{"formula": "Na3OI", "sg": "No. 221", "xc": "evGW0 from PBE", "E_g^dir (evGW₀) [eV]": 4.44}
{"formula": "WVSi4", "sg": "No. 181", "xc": "r²SCAN", "density ρ [g cm⁻³]": 7.41, "ΔE vs. competing phases [meV atom⁻¹]": 20, "atomisation energy per atom [eV atom⁻¹]": 5.59, "DOS at E_F [per eV per atom]": 0.31}
{"formula": "Bi2NiEr", "sg": "No. 129", "xc": "r²SCAN", "remark": "4f moments left out", "net magnetic moment μ [Bohr magnetons per atom]": 0.00}
{"formula": "Al2USi2", "sg": "No. 65", "xc": "r²SCAN", "formation energy per atom [eV atom⁻¹]": -0.08}
{"formula": "Li2Be3S4", "sg": "P-4m2", "case": "P on S's site", "xc": "the study of a defect in HSE06 (on r2SCAN's structures)", "HSE06 donor ionization energy [eV]": 3.41, "defect acceptor ionization energy E_A − E_V calculated with HSE06 [eV]": 0.49, "HSE06 depth of the defect's deepest level from the nearer band edge [eV]": 0.49}
{"formula": "NdCuO2", "sg": "P63/mmc", "xc": "r2SCAN, with faces that a learned potential relaxed and DFT didn't", "5 nm particle formation energy from slabs optimized with a machine learning potential rather than DFT [eV atom⁻¹]": -2.313}
{"formula": "Ni6MgSb", "sg": "No. 225", "xc": "r²SCAN", "largest site-resolved magnetic moment [μ_B]": 0.25, "saturation magnetic polarisation J_s [T]": 0.15, "magnitude of the spin polarization at the Fermi level [%]": 49, "energetic preference for ferromagnetism over the lowest-lying alternative ordering [meV per magnetic atom]": 11}
{"formula": "−2.5%-strained Pt/Ni1/Co3/Zn1 multilayer", "xc": "GGA-PBEsol", "magnet + cap strain energy [J m-2]": 2.36}
{"formula": "IrTe2", "sg": "No. 164", "xc": "r²SCAN", "formation energy per atom [eV atom⁻¹]": -0.31}
{"formula": "rhombohedral AlBiO3", "sg": "No. 161", "case": "start: r²SCAN", "xc": "GW (G0W0@r2SCAN)", "calculated band gap E_g [eV]": 4.34}
{"formula": "AgLi5O3", "sg": "No. 12", "case": "compare: mixture", "xc": "RPBE", "V_0 (RPBE) [Å^3/atom]": 10.61, "formation energy computed using the RPBE functional [eV atom⁻¹]": -1.434}
{"formula": "SrCd2Br6", "sg": "C2/m", "xc": "HSE06", "calculated smallest direct band-gap energy E_g,dir [eV]": 4.18}
{"formula": "alpha-HfNI", "case": "(001) surface", "xc": "r2SCAN+D4", "ionization potential (IP) [eV]": 6.02}
{"formula": "NaCl-type RhH", "xc": "r²SCAN", "average volume per atom [Å^3/atom]": 8.1}
{"formula": "CoBe3", "sg": "Pm-3m", "xc": "GGA-PBE", "average volume per atom [Å^3/atom]": 8.3}
{"formula": "PaGeTe", "sg": "P4/nmm", "xc": "r²SCAN", "largest site-resolved magnetic moment [μ_B]": 0.67, "saturation magnetic polarisation J_s [T]": 0.00, "magnitude of the spin polarization at the Fermi level [%]": 0.0, "energetic preference for ferromagnetism over the lowest-lying alternative ordering [meV per magnetic atom]": -11}
{"formula": "gurimite (V2Ba3O8)", "xc": "r²SCAN", "electron self-trapping energy [eV]": 0.72, "depth of the electron polaron state below the conduction band minimum [eV]": 1.74, "energy level below the CBM of an electron self-trapped on V [eV]": 1.74}
{"formula": "SnRbBr3", "sg": "No. 36", "xc": "r2SCAN+rVV10", "formation energy per atom [eV atom⁻¹]": -1.31}
{"formula": "Hf9Pb4C6", "sg": "R-3m", "xc": "r2SCAN+rVV10", "density ρ [g cm⁻³]": 13.05, "ΔE vs. competing phases [meV atom⁻¹]": 35, "atomisation energy per atom [eV atom⁻¹]": 7.08, "DOS at E_F [per eV per atom]": 0.35}
{"formula": "HoOCl", "sg": "No. 129", "xc": "r²SCAN", "density ρ [g cm⁻³]": 7.22, "ΔE vs. competing phases [meV atom⁻¹]": 24}
{"formula": "H/OLi/SH-functionalized 3C-SiC(111) (Si face, 1/3 coverage each, ε = −0.5%)", "xc": "Our DFT code (r2SCAN)", "ionization potential [eV]": 4.53}
{"formula": "AlCo2Ge2", "sg": "No. 164", "xc": "BEEF-vdW", "density ρ [g cm⁻³]": 6.94, "DOS at E_F [per eV per atom]": 0.33}
{"formula": "Ir3UB4", "sg": "No. 176", "xc": "r²SCAN", "formation energy per atom [eV atom⁻¹]": -0.35}
{"formula": "Ru2PaCa", "sg": "No. 225", "case": "(110) surface", "xc": "r²SCAN", "γ_surf [J m-2]": 0.98}
{"formula": "HfO2: monoclinic HfO2 with 1 Ti added, and 1 Hf and 1 O removed, structure 9ced20", "xc": "Our DFT code (PBEsol)", "relative energy (starting structure = 0) [eV]": -0.50}
{"formula": "Be4AsTe2I", "sg": "No. 82", "xc": "r2SCAN+rVV10", "average volume per atom [Å^3/atom]": 21.5}
{"formula": "GaAs:Mg ([Mg] = 10^18.3 cm⁻³, growth temperature 800 °C, anion share 0.9)", "xc": "HSE (33% exact exchange) defect energies in mass action", "log₁₀ of the hole density in cm⁻³": 18.29, "log10 of the compensating charge density in cm⁻³": 16.49}
{"formula": "Cd2Cs2O3", "sg": "No. 11", "case": "(011) surface", "xc": "r2SCAN+rVV10", "γ_surf [J m-2]": 0.49}
{"formula": "GaSb, doped with 10^19.6 cm⁻³ Zn, grown at 600 °C with anion share 0.5", "xc": "VASP (PBEsol with hybrid band edges)", "log₁₀ of the hole density in cm⁻³": 19.60, "thermal ionisation energy of the acceptor [eV]": 0.0107, "log10 of the compensating charge density in cm⁻³": 15.84, "supersaturation Δμ [eV]": -0.296}
{"formula": "TlKO", "sg": "No. 12", "xc": "r2SCAN+rVV10", "formation energy per atom [eV atom⁻¹]": -1.13}
{"formula": "In2PdRh", "sg": "No. 225", "xc": "r²SCAN", "average volume per atom [Å^3/atom]": 16.9}
{"formula": "Hg5Bi2Si4F36", "sg": "No. 147", "case": "(0001) surface", "xc": "DD-RSH-CAM, with the vacuum from r2SCAN+rVV10", "DD-RSH-CAM ionization potential [eV]": 14.39, "E_vac − E_CBM (DD-RSH-CAM) [eV]": 6.52}